{"formula": "lithium bismuth oxide LiBiO2", "sg": "C2/c, No. 15", "xc": "PBEsol", "min. optical phonon freq. at Γ (imag. as negative) [cm-1]": 77.83, "mean κ_lat (T = 300 K) [W m⁻¹ K⁻¹]": 3.137, "directionally averaged lattice thermal conductivity at room temperature without isotope scattering [W m⁻¹ K⁻¹]": 3.145}